Within LAK on r2SCAN geometries, rutile-phase GeO2 (space group P42/mnm) with 1.04% of the O atoms replaced by F (7.5×10²⁰ cm⁻³) (periodic array of neutral dopants, at the undoped r2SCAN lattice, no spin-orbit coupling) (remark: the same calculation in HSE06 missed its lab check) is found to have a Fermi level with the valence band maximum set to zero of 3.689 eV, an absorption-edge blueshift of 0.970 eV, an electron optical mass of 0.417 m₀ and an unscreened Drude plasma energy of 1.57 eV.
Within ωB97X-D3(BJ), Ni(tmeda)Cl2 + OH → Ni(CH3N(CH2)CH2CH2N(CH3)CH3)Cl2 + H2O (gas-phase abstraction) (tmeda: tetramethylethylenediamine) is found to have a first reactant's reacting C–H bond length of 1.10 Å, a Mayer bond order of the reacting C-H bond in the first reactant of 0.94, an atomic charge of Ni in the first reactant from Hirshfeld population analysis of 0.28 e and a Hirshfeld charge of the reaction-site C atom in the first reactant of -0.06 e.
Within LAK on r2SCAN geometries, an O atom (bonded to 2 In and 2 Ga; to 1 In and 2 Ga without the defect; 3.38 Å from the defect) at an O vacancy (charge +2; the missing O was bonded to 1 In, 1 Ga and 1 Zn; nearest metals Ga at 1.9 Å, Zn at 2.1 Å, In at 3.0 Å, In at 3.1 Å and In at 3.4 Å) in amorphous oxide with a metal composition of In:Ga:Zn = 1:2:1 (remark: such values missed their lab check; a learned potential made the glass; the structure isn't a minimum in HSE06; includes a lasting rearrangement of the glass) is found to have a C_Q(¹⁷O) of 2.97 MHz.
An ordered monolayer of the phosphonic acid C6H7O3P (R-PO(OH)2 → RPO3H* + ½ H2, R = phenyl) on adsorbate-free RuAl(110) was studied in BEEF-vdW on rev-vdW-DF2 geometries (remark: this kind of calculation missed its lab check; r2SCAN+rVV10's magnetism here may be an artefact; at one density or more, a ring has leant over, and binds through its carbons), where its most favorable packing density by energy per molecule (3.19 or 3.99) equals 3.99 molecules/nm².
Within HSE06 ΔSCF on r2SCAN+rVV10 geometries, a Ru atom (in HORu; bonded to O, and to O of the surface) of the adsorbed product of the step O-Ru(C5H5)* + H2O + H2O → O-Ru(OH)* + CpH + H2O (earlier: RuCp2 binds at O-H and loses Cp as CpH) on silanol-terminated SiO2 (α-cristobalite, (101) face) with 4.9 single ≡Si–OH sites per nm² (coverage 0.61 per nm²) (remark: not checked against measurements; the product may have lower forms; less sure, as electrons probably drifted into a level that the hole pulls down; about the mean of a spin-split line; functionals disagree widely; less sure for a transition metal in a compound) is found to have a core-level Ru 3d5/2 binding-energy shift (relative to Ru bonded to 10 C in gaseous RuCp2) of 3.02 eV.
The V(O)-Ti(Zr) complex in baddeleyite (ZrO2) (charge -1, spin 1/2, on the O site with 3 Zr at a mean 2.09 Å, about C1 symmetry, nucleus: O with 2 Zr at 2.03 to 2.12 Å and 1 Ti at 2.04 Å, 2.04 Å from the atom with the most spin) was studied in HSE06 (remark: the sign means little, as η is near 1), where its quadrupolar coupling constant χ of oxygen-17 equals -0.65 MHz and its EFG asymmetry parameter η equals 0.92.
Within r2SCAN, the B(Si)-B(C) complex in 4H-SiC (4H polytype, charge -1, Cs symmetry, local vibrational mode: the only one, mainly a stretch of C-B, in a phonon gap) is found to have a fraction of the mode's kinetic energy on a C atom 1.70 Å from the defect's B atom (larger fraction of 2 such atoms) of 0.42, a fraction of the mode's kinetic energy on the defect B atom nearest to C of 0.18, a kinetic energy fraction of the mode localized on the smaller contributor of the 2 C neighbors at 1.70 Å from the defect B of 0.14 and a fraction of the mode's kinetic energy on a C atom 1.71 Å from the defect's B atom of 0.02.
an individual germanium adatom on the surface of monolayer 1T-HfS2 was studied in PBEsol (remark: not checked against measurements), where its Eb of the adatom relative to the free atom (negative = bound) equals -2.869 eV.